First-principles data

1. tetragonal Ti2IrPtCu2In2 (P-4m2): DFT (r2SCAN) density of states at the Fermi energy 0.64 per eV per atom
2. cubic nickel platinum antimonide Ni6PtSb (Fm-3m): DFT (r2SCAN) magnetization 0.43 T, spin polarization at the Fermi level -52 %
3. monoclinic potassium chromium selenide K2CrSe3 (C2/c): r²SCAN+rVV10 formation enthalpy -1.0 eV per atom
4. Pt7In3 (C2/m): DFT (r2SCAN) volume per atom 16 Å³/atom
5. ScTa3Ru4 (Pmmm): DFT (r2SCAN) average Bader volume per Sc atom 9.5 Å³, average Bader volume per Ta atom 13.7 Å³, average Bader volume per Ru atom 19.0 Å³
6. monoclinic strontium nickel scandium oxide Sr3NiScO6 (C2/c): r²SCAN+U average Bader volume per Sr atom 15.9 Å³, average Bader volume per Ni atom 7.6 Å³, average Bader volume per Sc atom 8.9 Å³, average Bader volume per O atom 13.6 Å³
7. orthorhombic barium magnesium bismuth antimonide Ba2MgBiSb (Cmc21): r²SCAN+rVV10 valence-band separation E_v1 − E_v2 0.02 eV
8. hexagonal hafnium rhodium arsenide Hf6RhAs2 (P-62m): DFT (r2SCAN) average Bader volume per Hf atom 16.8 Å³, average Bader volume per Rh atom 23.6 Å³, average Bader volume per As atom 24.2 Å³